Computed values

Within DFT-HSE06, the (11-20) surface of InAl3P3Sb (R3m) (4.1 Å film) is found to have an E_vac − E_VBM of 6.07 eV. A neutral Zr vacancy in a sheet of ZrS2Br2 (30-atom cell) was studied in DFT-r2SCAN, where its E_vac − E_VBM equals 6.34 eV. Within HSE12, the (100) surface of KNa4I5 (Immm) (9.2 Å film) is found to have an E_vac − E_VBM of 6.46 eV. Within BEEF-vdW, the (11-20) facet of rhombohedral Al4NP3 (R3m, #160) (3.7 Å film) is found to have an E_vac − E_VBM of 6.17 eV.